Crystal  System  Method  Remark  Result
amorphous InGaZnO_x (In/Ga/Zn molar ratio 1/4/1)  Zn atom (bonded to 4 O; 3.69 Å from the defect) at interstitial H (charge -1; as H on metal; nearest metals Ga at 1.6 Å, Ga at 2.1 Å, In at 3.1 Å, Ga at 3.3 Å and Ga at 3.4 Å)  HSE06 on r2SCAN geometries  such values missed their lab check; a learned potential made the glass; usually not the lowest form at this charge; includes a lasting rearrangement of the glass  quadrupole coupling C_Q of ⁶⁷Zn -11.7 MHz
perovskite CaTiO3:K,Nb with 2 K_Ca and 2 Nb_Ti per 8 formula units  a single unstressed quasirandom cell of Cc symmetry, pseudocubic lattice parameters a ≤ b ≤ c  PBEsol on r2SCAN+rVV10 geometries  not checked against measurements  mean Born effective charge of K along a 1.20 e; mean Born effective charge of K along b 1.20 e; mean Born effective charge of K along c 1.15 e; mean Born effective charge of Ca along a 2.47 e; mean Born effective charge of Ca along b 2.47 e; mean Born effective charge of Ca along c 2.56 e
amorphous In-Zn oxide (In:Zn = 2:1)  O atom (bonded to 1 In and 2 Zn; to 2 In and 2 Zn without the defect; 2.64 Å from the defect) at an O vacancy holding one H (charge +1; as H on metal; the missing O was bonded to 3 In and 1 Zn; nearest metals In at 2.1 Å, Zn at 2.4 Å, In at 2.6 Å, In at 2.7 Å and In at 3.0 Å)  r2SCAN  not checked against measurements; a learned potential made the glass; includes a lasting rearrangement of the glass; without the cell's charged background, about 0.2 eV higher per unit of positive charge; with the core hole its sign may differ  initial-state O 1s binding-energy shift (relative to its element's mean in the defect-free film) 0.20 eV; initial-state O 1s binding-energy shift (relative to the same atom without the defect) 0.13 eV
Hf(cyclo[CCHCHCHCH])Cp adsorbed on Hf/N-terminated HfN(100)  -  rev-vdW-DF2  this method missed its lab check  formation energy (against Hf(s), CH4(g) and H2(g)) 8.79 eV